First-principles data

* sapphire (Al2O3), C at the Al position, 1E20 defects/cm3 of charge +1, C relaxes away from the ideal site, phonon scattering by carriers not included: HSE06 (partly with r²SCAN force constants) + T-matrix and Boltzmann transport (remark: the same calculation in r2SCAN missed its lab check on dopants that give free carriers; the defect's scattering is probably a little low) mean phonon-defect scattering rate (2 THz) 1.6 ns⁻¹, mean phonon-defect scattering rate (3 THz) 8.2 ns⁻¹, mean phonon-defect scattering rate (4 THz) 26 ns⁻¹, mean phonon-defect scattering rate (6 THz) 180 ns⁻¹, mean phonon-defect scattering rate (8 THz) 200 ns⁻¹, mean phonon-defect scattering rate (12 THz) 220 ns⁻¹